DFT results

hexagonal gallium nitride, iron at the gallium position adjacent to oxygen at the nitrogen position (Fe_Ga–O_N), charge 0, spin 2, about Cs symmetry, nucleus: Ga with 4 N at 1.92 to 1.96 Å, 3.09 Å from the atom with the most spin, mean of 2 alike
functional: HSE06
⁶⁹Ga quadrupolar coupling constant C_Q: -6.64 MHz
asymmetry parameter of the electric-field-gradient (EFG) tensor: 0.43
Voronoi spin population of the atom: 0.007 electrons
net s-electron spin within the atom's projector augmented-wave sphere: 0.002 electrons
p-orbital spin population in the atom's PAW sphere: 0.003 electrons
atomic d spin population ρ_d (PAW sphere): 0.003 electrons